Calculations on Ge2SeS (Pmc21) (temperature: 600, carriers: holes, doping: 19) with strained cells' stresses (r²SCAN+rVV10) yield a longitudinal elastic constant supplied to AMSET of 59 GPa.
Calculations on AsRhSe (P2_13) (temperature: 600, bands: hse06, carriers: electrons, doping: 19) with strained cells' stresses (r²SCAN) yield a longitudinal elastic constant supplied to AMSET of 266 GPa.
Calculations on GeSnTe2 (R3m) (temperature: 300, bands: hse06, carriers: electrons, doping: 19) with strained cells' stresses (r²SCAN+rVV10) yield a longitudinal elastic constant supplied to AMSET of 68 GPa.
With strained cells' stresses (r²SCAN), we obtain for niobium iron antimonide half-Heusler (temperature: 300, bands: hse06, carriers: electrons, doping: 19) a longitudinal elastic constant supplied to AMSET of 298 GPa.
Calculations on Bi4Pb7Se2Te11 (P-1) (temperature: 600, bands: hse06, carriers: electrons, doping: 19) with strained cells' stresses (r²SCAN+rVV10) yield a longitudinal elastic constant supplied to AMSET of 59 GPa.
With strained cells' stresses (r²SCAN+rVV10), we obtain for NTe3Y3 (P2_1/c) a longitudinal elastic constant supplied to AMSET of 86 GPa.
With strained cells' stresses (r²SCAN+rVV10), we obtain for Ag2O2Pd (Immm) (temperature: 300, bands: hse06, carriers: electrons, doping: 19) a longitudinal elastic constant supplied to AMSET of 145 GPa.
With strained cells' stresses (r²SCAN+rVV10), we obtain for BrClNa2Rb2Sb2Sn2 (R3m) a longitudinal elastic constant supplied to AMSET of 42 GPa.
Calculations on Ag2CdNiO4 (P2/c) (temperature: 600, bands: hse06, carriers: electrons, doping: 19) with strained cells' stresses (r²SCAN+U) yield a longitudinal elastic constant supplied to AMSET of 172 GPa.
Calculations on Ag3Ge3P6Sn2 (I-43m) (temperature: 900, bands: hse06, carriers: electrons, doping: 19) with strained cells' stresses (r²SCAN) yield a longitudinal elastic constant supplied to AMSET of 119 GPa.
Calculations on Cu3TaTe3Se (R3m) (temperature: 600, bands: hse06, carriers: holes, doping: 19) with strained cells' stresses (r²SCAN+rVV10) yield a longitudinal elastic constant supplied to AMSET of 71 GPa.
With strained cells' stresses (r²SCAN+U), we obtain for Cu2O2Pb (C2/c) (temperature: 600, bands: hse06, carriers: electrons, doping: 19) a longitudinal elastic constant supplied to AMSET of 83 GPa.
With strained cells' stresses (r²SCAN+rVV10), we obtain for Ba2IP (R-3m) (temperature: 300, bands: hse06, carriers: holes, doping: 19) a longitudinal elastic constant supplied to AMSET of 52 GPa.
Calculations on Cu3P7Sn (P2_1/m) (temperature: 600, bands: hse06, carriers: electrons, doping: 19) with strained cells' stresses (r²SCAN) yield a longitudinal elastic constant supplied to AMSET of 131 GPa.
Calculations on Ag2ZnSiTe4 (I-4) (temperature: 300, bands: hse06, carriers: electrons, doping: 19) with strained cells' stresses (r²SCAN) yield a longitudinal elastic constant supplied to AMSET of 70 GPa.
With strained cells' stresses (r²SCAN), we obtain for BiCuTe2 (P3m1) (temperature: 300, bands: hse06, carriers: holes, doping: 19) a longitudinal elastic constant supplied to AMSET of 82 GPa.